Crystal & Space group & Functional & Volume per atom [Å³ per atom] \\
\hline
ordered Al₀.₇₅Ga₀.₂₅P₀.₅As₀.₂₅Sb₀.₂₅ & Pmm2, no. 25 & PBEsol+D3(BJ)-ATM+SOC & 22.4 \\